DFT results

When KFeAs$_3$O$_9$ (space group R3) is calculated with r2SCAN, the magnetic moment per atom is 0.29 Bohr magnetons per atom.